the splitting of surface-bound HF into adsorbed fluorine and hydrogen atoms on Ir(211) was studied in harmonic transition-state theory on optB88-vdW//rev-vdW-DF2 (remark: the same calculation in rev-vdW-DF2 missed its lab check on barriers), where its base-10 logarithm of the forward reaction rate constant in s⁻¹ at 200 °C equals 9.8, its base-10 logarithm of the forward reaction rate constant in s⁻¹ at 300 °C equals 10.1, its base-10 logarithm of the forward reaction rate constant in s⁻¹ at 400 °C equals 10.4, its log10 of the reverse rate coefficient in s⁻¹ per surface site at 300 °C, for unit coverages of the reacting species equals 3.5 and its log10 of the reactive sticking coefficient at 300 °C equals -1.5.
Within harmonic transition-state theory on optB88-vdW//rev-vdW-DF2, the reaction AlH(N(CH3)2)* → AlH* + N(CH3)2* on Al-terminated γ-TiAl(110) (remark: the same calculation in rev-vdW-DF2 missed its lab check on barriers) is found to have a base-10 logarithm of the forward reaction rate constant in s⁻¹ at 200 °C of 5.6, a base-10 logarithm of the forward reaction rate constant in s⁻¹ at 300 °C of 7.0, a base-10 logarithm of the forward reaction rate constant in s⁻¹ at 400 °C of 7.9 and a log10 of the reverse rate coefficient in s⁻¹ per surface site at 300 °C, for unit coverages of the reacting species of 8.8.
Within harmonic transition-state theory on RPBE//rev-vdW-DF2, SiH2I2(ads) → SiHI2(ads) + H(ads) on tetragonal MoSi2(112) (Si termination, Si precoverage 16.9 nm⁻²) (1.24 nm² of surface per periodic cell) (remark: the surface itself rearranges; the layer rearranges into a lower form than its reference; the layer has a lower arrangement that the search missed; counts from the reactant's rearranged layer; a lower path, on which other bonds change too, may exist; the reactant is unbound in this method, so this means little) is found to have a base-10 logarithm of the forward reaction rate constant in s⁻¹ at 200 °C of 9.0, a base-10 logarithm of the forward reaction rate constant in s⁻¹ at 300 °C of 9.6 and a base-10 logarithm of the forward reaction rate constant in s⁻¹ at 400 °C of 10.1.
Within harmonic transition-state theory on RPBE//rev-vdW-DF2, the dissociation of adsorbed Zn(C2H5)F into adsorbed Zn(C2H5) and F on W(110) (remark: an adsorbate has partly split; no saddle, as the path falls straight to the products) is found to have a base-10 logarithm of the forward reaction rate constant in s⁻¹ at 200 °C of 11.9, a base-10 logarithm of the forward reaction rate constant in s⁻¹ at 300 °C of 12.0 and a base-10 logarithm of the forward reaction rate constant in s⁻¹ at 400 °C of 12.0.
the reaction Ru(dmbd)* → Ru(CH3C(CH)C(CH2)CH3)* + H* on Ru(10-11) (dmbd: 2,3-dimethylbutadiene) was studied in harmonic transition-state theory on optB88-vdW//rev-vdW-DF2 (remark: the same calculation in rev-vdW-DF2 missed its lab check on barriers), where its base-10 logarithm of the forward reaction rate constant in s⁻¹ at 200 °C equals 8.1, its base-10 logarithm of the forward reaction rate constant in s⁻¹ at 300 °C equals 8.9, its base-10 logarithm of the forward reaction rate constant in s⁻¹ at 400 °C equals 9.5 and its log10 of the reverse rate coefficient in s⁻¹ per surface site at 300 °C, for unit coverages of the reacting species equals 5.9.
the reaction Ni(iPr-amd)2* → Ni(CH3CH(CH3)NC(CH3)NC(CH3)CH3)(iPr-amd)* + H* on Ni-terminated δ-Ni2Si(100) (axes b < a < c) (iPr-amd: N,N'-diisopropylacetamidinate) was studied in harmonic transition-state theory on RPBE//rev-vdW-DF2 (remark: the barrier may be too low, as DFT didn't follow the whole path; the reactant is unbound in this method, so this means little), where its base-10 logarithm of the forward reaction rate constant in s⁻¹ at 200 °C equals 2.2, its base-10 logarithm of the forward reaction rate constant in s⁻¹ at 300 °C equals 4.0 and its base-10 logarithm of the forward reaction rate constant in s⁻¹ at 400 °C equals 5.3.
breakdown of Al(CH3)F2 already adsorbed on molybdenum (321) into AlF2* and CH3* was studied in harmonic transition-state theory on optB88-vdW//rev-vdW-DF2 (remark: the same calculation in rev-vdW-DF2 missed its lab check on barriers), where its base-10 logarithm of the forward reaction rate constant in s⁻¹ at 200 °C equals 11.5, its base-10 logarithm of the forward reaction rate constant in s⁻¹ at 300 °C equals 11.8, its base-10 logarithm of the forward reaction rate constant in s⁻¹ at 400 °C equals 11.9, its log10 of the reverse rate coefficient in s⁻¹ per surface site at 300 °C, for unit coverages of the reacting species equals 7.2 and its log10 of the reactive sticking coefficient at 300 °C equals 0.0.
Within harmonic transition-state theory on optB88-vdW//rev-vdW-DF2, PH3* dissociation to PH2* + H* on Si-terminated PtSi(011) (cell axes ordered b < a < c) (remark: the same calculation in rev-vdW-DF2 missed its lab check on barriers) is found to have a base-10 logarithm of the forward reaction rate constant in s⁻¹ at 200 °C of 9.3, a base-10 logarithm of the forward reaction rate constant in s⁻¹ at 300 °C of 9.9, a base-10 logarithm of the forward reaction rate constant in s⁻¹ at 400 °C of 10.3, a log10 of the reverse rate coefficient in s⁻¹ per surface site at 300 °C, for unit coverages of the reacting species of 1.4 and a log10 of the reactive sticking coefficient at 300 °C of -0.2.
Within harmonic transition-state theory on optB88-vdW//rev-vdW-DF2, the reaction SiN(C(CH3)(NCH(CH3)2))(CH(CH3)2)* → iPr-amd* + Si* on Ni/Si-terminated NiSi(111) (iPr-amd: N,N'-diisopropylacetamidinate) (remark: the same calculation in rev-vdW-DF2 missed its lab check on barriers; the barrier may be too low, as DFT didn't follow the whole path) is found to have a base-10 logarithm of the forward reaction rate constant in s⁻¹ at 200 °C of 4.4, a base-10 logarithm of the forward reaction rate constant in s⁻¹ at 300 °C of 5.9, a base-10 logarithm of the forward reaction rate constant in s⁻¹ at 400 °C of 6.9 and a log10 of the reverse rate coefficient in s⁻¹ per surface site at 300 °C, for unit coverages of the reacting species of 3.2.
Within harmonic transition-state theory on optB88-vdW//rev-vdW-DF2, NH2* dissociation into NH* and H* on the Si-terminated C49-TiSi2(021) surface (a < c < b) (remark: the same calculation in rev-vdW-DF2 missed its lab check on barriers) is found to have a base-10 logarithm of the forward reaction rate constant in s⁻¹ at 200 °C of 2.1, a base-10 logarithm of the forward reaction rate constant in s⁻¹ at 300 °C of 4.0, a base-10 logarithm of the forward reaction rate constant in s⁻¹ at 400 °C of 5.3 and a log10 of the reverse rate coefficient in s⁻¹ per surface site at 300 °C, for unit coverages of the reacting species of 3.4.
Within harmonic transition-state theory on r2SCAN+rVV10//rev-vdW-DF2, the elementary step TaBr5* + AlH3* → AlH3Br* + TaBr4* on Al-terminated Al3Ta(110) (remark: the same calculation in rev-vdW-DF2 missed its lab check on barriers) is found to have a log10 of the forward reaction rate per site in s⁻¹ at unit coverages and 200 °C of 1.7, a log10 of the forward reaction rate per site in s⁻¹ at unit coverages and 300 °C of 3.7, a log10 of the forward reaction rate per site in s⁻¹ at unit coverages and 400 °C of 5.1 and a log10 of the reverse rate coefficient in s⁻¹ per surface site at 300 °C, for unit coverages of the reacting species of -4.9.
the reaction dmap* → CH3N(CH3)CH2C(CH3)O* + H* on Ni(111) (dmap: 1-dimethylamino-2-propoxide) was studied in harmonic transition-state theory on optB88-vdW//rev-vdW-DF2 (remark: the same calculation in rev-vdW-DF2 missed its lab check on barriers), where its base-10 logarithm of the forward reaction rate constant in s⁻¹ at 200 °C equals 4.6, its base-10 logarithm of the forward reaction rate constant in s⁻¹ at 300 °C equals 6.1, its base-10 logarithm of the forward reaction rate constant in s⁻¹ at 400 °C equals 7.2 and its log10 of the reverse rate coefficient in s⁻¹ per surface site at 300 °C, for unit coverages of the reacting species equals 7.0.
dissociation of adsorbed SiClI3 into SiI3* and Cl* on Si-terminated Mo3Si(110) was studied in harmonic transition-state theory on optB88-vdW//rev-vdW-DF2 (remark: the same calculation in rev-vdW-DF2 missed its lab check on barriers; only an estimate, as no saddle converged; further bonds break past the saddle), where its base-10 logarithm of the forward reaction rate constant in s⁻¹ at 200 °C equals 7.5, its base-10 logarithm of the forward reaction rate constant in s⁻¹ at 300 °C equals 8.5, its base-10 logarithm of the forward reaction rate constant in s⁻¹ at 400 °C equals 9.2, its log10 of the reverse rate coefficient in s⁻¹ per surface site at 300 °C, for unit coverages of the reacting species equals 6.2 and its log10 of the reactive sticking coefficient at 300 °C equals 0.0.
the decomposition of chemisorbed or physisorbed CH3CH to surface-bound CH3C and H on Al/Ni-terminated NiAl(110) was studied in harmonic transition-state theory on RPBE//rev-vdW-DF2, where its base-10 logarithm of the forward reaction rate constant in s⁻¹ at 200 °C equals 10.3, its base-10 logarithm of the forward reaction rate constant in s⁻¹ at 300 °C equals 10.9, its base-10 logarithm of the forward reaction rate constant in s⁻¹ at 400 °C equals 11.3 and its log10 of the reverse rate coefficient in s⁻¹ per surface site at 300 °C, for unit coverages of the reacting species equals 6.9.
Within harmonic transition-state theory on r2SCAN+rVV10//rev-vdW-DF2, the dissociation of adsorbed NH3 into adsorbed NH2 and H on Co(0001) (remark: the same calculation in rev-vdW-DF2 missed its lab check on barriers) is found to have a base-10 logarithm of the forward reaction rate constant in s⁻¹ at 200 °C of 2.2, a base-10 logarithm of the forward reaction rate constant in s⁻¹ at 300 °C of 4.0, a base-10 logarithm of the forward reaction rate constant in s⁻¹ at 400 °C of 5.3, a log10 of the reverse rate coefficient in s⁻¹ per surface site at 300 °C, for unit coverages of the reacting species of 1.9 and a log10 of the reactive sticking coefficient at 300 °C of -3.6.
Within harmonic transition-state theory on RPBE//rev-vdW-DF2, the dissociation of adsorbed CH3N(CH2)CH3 into adsorbed CH3N(CH2)CH2 and H on Pt(111) is found to have a base-10 logarithm of the forward reaction rate constant in s⁻¹ at 200 °C of 9.7, a base-10 logarithm of the forward reaction rate constant in s⁻¹ at 300 °C of 10.6, a base-10 logarithm of the forward reaction rate constant in s⁻¹ at 400 °C of 11.2 and a log10 of the reverse rate coefficient in s⁻¹ per surface site at 300 °C, for unit coverages of the reacting species of 9.9.
Within harmonic transition-state theory on rev-vdW-DF2, CH3N(C)CH3* → N(CH3)2* + C* on Al/Rh-terminated RhAl(110) (remark: this method missed its lab check on barriers) is found to have a base-10 logarithm of the forward reaction rate constant in s⁻¹ at 200 °C of -6.0, a base-10 logarithm of the forward reaction rate constant in s⁻¹ at 300 °C of -2.7, a base-10 logarithm of the forward reaction rate constant in s⁻¹ at 400 °C of -0.4 and a log10 of the reverse rate coefficient in s⁻¹ per surface site at 300 °C, for unit coverages of the reacting species of 10.3.
*Al(C2H5)3F → *Al(C2H5)2F + *C2H5 on the Al-terminated (110) facet of Al3Ti was studied in harmonic transition-state theory on r2SCAN+rVV10//rev-vdW-DF2 (remark: the same calculation in rev-vdW-DF2 missed its lab check on barriers), where its base-10 logarithm of the forward reaction rate constant in s⁻¹ at 200 °C equals 7.5, its base-10 logarithm of the forward reaction rate constant in s⁻¹ at 300 °C equals 8.3, its base-10 logarithm of the forward reaction rate constant in s⁻¹ at 400 °C equals 8.8 and its log10 of the reverse rate coefficient in s⁻¹ per surface site at 300 °C, for unit coverages of the reacting species equals 6.3.
Within harmonic transition-state theory on optB88-vdW//rev-vdW-DF2, the decomposition of chemisorbed or physisorbed HCO to surface-bound CO and H on Co/Si-terminated CoSi(100) (remark: the same calculation in rev-vdW-DF2 missed its lab check on barriers; the saddle is mainly another motion than the bond's breaking) is found to have a base-10 logarithm of the forward reaction rate constant in s⁻¹ at 200 °C of 9.0, a base-10 logarithm of the forward reaction rate constant in s⁻¹ at 300 °C of 9.8, a base-10 logarithm of the forward reaction rate constant in s⁻¹ at 400 °C of 10.4 and a log10 of the reverse rate coefficient in s⁻¹ per surface site at 300 °C, for unit coverages of the reacting species of 1.3.
Within harmonic transition-state theory on optB88-vdW//rev-vdW-DF2, SiClI3* ⟶ SiClI2* + I* at the Si-terminated (011) facet of RhSi (MnP structure type, lattice constants b < a < c) (remark: the same calculation in rev-vdW-DF2 missed its lab check on barriers; a reactant or product has no intact minimum; further bonds break past the saddle) is found to have a base-10 logarithm of the forward reaction rate constant in s⁻¹ at 200 °C of 12.4, a base-10 logarithm of the forward reaction rate constant in s⁻¹ at 300 °C of 12.4, a base-10 logarithm of the forward reaction rate constant in s⁻¹ at 400 °C of 12.4 and a log10 of the reactive sticking coefficient at 300 °C of 0.0.
Within harmonic transition-state theory on RPBE//rev-vdW-DF2, the reaction Sc(acac)* + H* → Sc* + Hacac* on Sc/Si-terminated ScSi(010) (axes c < a < b) (Hacac: acetylacetone (enol), acac: acetylacetonate) (remark: the program warned about an electronic state; the saddle is only one stage's, and another may be higher; DFT didn't follow the whole path) is found to have a log10 of the forward reaction rate per site in s⁻¹ at unit coverages and 200 °C of -27.1, a log10 of the forward reaction rate per site in s⁻¹ at unit coverages and 300 °C of -20.1, a log10 of the forward reaction rate per site in s⁻¹ at unit coverages and 400 °C of -15.2 and a log10 of the reverse rate coefficient in s⁻¹ per surface site at 300 °C, for unit coverages of the reacting species of 9.4.
the dissociation of adsorbed CH3NC into adsorbed CH2NC and H on Cu(111) was studied in harmonic transition-state theory on RPBE//rev-vdW-DF2, where its base-10 logarithm of the forward reaction rate constant in s⁻¹ at 200 °C equals -3.8, its base-10 logarithm of the forward reaction rate constant in s⁻¹ at 300 °C equals -1.0, its base-10 logarithm of the forward reaction rate constant in s⁻¹ at 400 °C equals 0.9 and its log10 of the reverse rate coefficient in s⁻¹ per surface site at 300 °C, for unit coverages of the reacting species equals 5.8.
Within harmonic transition-state theory on r2SCAN+rVV10//rev-vdW-DF2, I elimination from adsorbed cyclo[CH(SiI2)CHCHCHCH] to adsorbed cyclo[CH(SiI)CHCHCHCH] plus adsorbed I on the Si-terminated NbSi2(10-12) surface (remark: the same calculation in rev-vdW-DF2 missed its lab check on barriers; a bond is so stretched that an adsorbate may be little more than its pieces) is found to have a base-10 logarithm of the forward reaction rate constant in s⁻¹ at 200 °C of 10.2, a base-10 logarithm of the forward reaction rate constant in s⁻¹ at 300 °C of 10.5 and a base-10 logarithm of the forward reaction rate constant in s⁻¹ at 400 °C of 10.8.
Within harmonic transition-state theory on rev-vdW-DF2, the conversion of Al(CH3CH(CH2)CH3)3* and ScI3* into Al(CH3CH(CH2)CH3)3I* and ScI2* on aluminum/scandium-terminated Al3Sc(111) (remark: this method missed its lab check on barriers; no saddle, and the path may rise further) is found to have a log10 of the forward reaction rate per site in s⁻¹ at unit coverages and 200 °C of 1.9, a log10 of the forward reaction rate per site in s⁻¹ at unit coverages and 300 °C of 4.0 and a log10 of the forward reaction rate per site in s⁻¹ at unit coverages and 400 °C of 5.4.